According to r2SCAN+rVV10, tetragonal CaLa2Te2 (calcium lanthanum telluride) (P4/mbm) has a mean Bader basin volume (Ca) of 18.2 Å³, a mean Bader basin volume (La) of 28.4 Å³ and a mean Bader basin volume (Te) of 40.3 Å³.